[harmonic transition-state theory on RPBE//rev-vdW-DF2] dissociation of adsorbed Ir(CH₂CHCH₂)(CO)₃ into adsorbed Ir(CH₂CCH₂)(CO)₃ and H on NH-precovered Ir(111) (5.6 NH per nm²), cell cross-section 1.61 nm^2 (remark: a bond is so stretched that an adsorbate may be little more than its pieces; a ligand is bound by another atom than usual; the layer rearranges into a higher form than its reference, and a lower one may exist; an adsorbed state may be short-lived; the layer has a lower arrangement that the search missed; the search may have missed a lower arrangement of the layer; may be too fast, as any rise to the separated fragments isn't counted): log10 of the forward rate constant in s⁻¹ (200 °C) = 9.2, log10 of the forward rate constant in s⁻¹ (300 °C) = 9.9, log10 of the forward rate constant in s⁻¹ (400 °C) = 10.4
[harmonic transition-state theory on RPBE//rev-vdW-DF2] the reaction SiOC(CH3)(CHC(CH3)(O))* → acac* + Si* on Rh(100), acac: acetylacetonate (remark: the barrier may be too low, as DFT didn't follow the whole path): log10 of the forward rate constant in s⁻¹ (200 °C) = 6.0, log10 of the forward rate constant in s⁻¹ (300 °C) = 7.2, log10 of the forward rate constant in s⁻¹ (400 °C) = 8.1, log10 of the backward rate constant in s⁻¹ (300 °C, per site at unit coverages) = 7.3
[harmonic transition-state theory on r2SCAN+rVV10//rev-vdW-DF2] dissociation of adsorbed N₂H₄ into 2 adsorbed NH₂ on Mo(321) at a Cp precoverage of 2.4 nm⁻², cell cross-section 1.67 nm^2 (remark: the same calculation in rev-vdW-DF2 missed its lab check on clean surfaces' barriers; the layer has a lower arrangement that the search missed): log10 of the forward rate constant in s⁻¹ (200 °C) = 9.0, log10 of the forward rate constant in s⁻¹ (300 °C) = 9.8, log10 of the forward rate constant in s⁻¹ (400 °C) = 10.3
[harmonic transition-state theory on RPBE//rev-vdW-DF2] HCOOH* → HCO* + OH* on PF₃-precovered Ru(0001) (2.9 PF₃/nm²), cell cross-section 1.02 nm^2: log10 of the forward rate constant in s⁻¹ (200 °C) = 4.1, log10 of the forward rate constant in s⁻¹ (300 °C) = 5.5, log10 of the forward rate constant in s⁻¹ (400 °C) = 6.5, log10 of the backward rate constant in s⁻¹ (300 °C, per site at unit coverages) = 6.2